Calculated properties

formula; symmetry; functional; density ρ [g cm⁻³]
Mn4O7; R-3; r2SCAN+U; 4.48